DFT results

## GaAsO4 [I41/amd]
r²SCAN+D4 results
mean electronic relative permittivity: 3.965
long-wavelength refractive index (mean over directions): 1.991
birefringence (extraordinary less ordinary index): 0.140

## rhombohedral Al3GaInP5 [No. 160]
r²SCAN+D3(BJ) results
mean electronic relative permittivity: 8.113
long-wavelength refractive index (mean over directions): 2.848

## Cs$_{2}$RbSbF$_{6}$ [No. 225]
LDA results
mean electronic relative permittivity: 2.470
long-wavelength refractive index (mean over directions): 1.571
birefringence (extraordinary less ordinary index): 0.000
lowest optical phonon at the zone centre (negative if imaginary): -100.6 cm⁻¹

## Ag$_{2}$CdGeS$_{3}$Se [No. 8]
HLE16 results
mean electronic relative permittivity: 4.990
long-wavelength refractive index (mean over directions): 2.234

## ZrRhAs [No. 216]
r2SCAN results
mean electronic relative permittivity: 15.39
long-wavelength refractive index (mean over directions): 3.923
birefringence (extraordinary less ordinary index): 0.000

## CdZnSSe [Pmn21]
HLE16 results
mean electronic relative permittivity: 4.691
long-wavelength refractive index (mean over directions): 2.166

## RbTaF$_{6}$ [No. 225], ε_[001] = -1%, uniaxial
r²SCAN+D3(BJ)-ATM results
mean electronic relative permittivity: 1.672
long-wavelength refractive index (mean over directions): 1.293
birefringence (extraordinary less ordinary index): 0.001

## MgCdO$_{2}$ [No. 160]
PBEsol results
remark: doubtful
mean electronic relative permittivity: 4.870
long-wavelength refractive index (mean over directions): 2.207

## Ba2PdPtH8 [C2/m]
PBEsol results
mean electronic relative permittivity: 5.287
long-wavelength refractive index (mean over directions): 2.299

## NaLi$_{2}$AuI$_{4}$ [No. 121], using the NaLi$_{2}$AgI$_{4}$ cell parameters
r2SCAN results
mean electronic relative permittivity: 3.493
long-wavelength refractive index (mean over directions): 1.869
birefringence (extraordinary less ordinary index): 0.047

## BaSrMg$_{3}$O$_{5}$ [No. 44]
LDA results
mean electronic relative permittivity: 3.915
long-wavelength refractive index (mean over directions): 1.979

## BaCd$_{3}$Sn$_{2}$O$_{8}$ [No. 6]
r²SCAN+D3(BJ) results
mean electronic relative permittivity: 4.546
long-wavelength refractive index (mean over directions): 2.132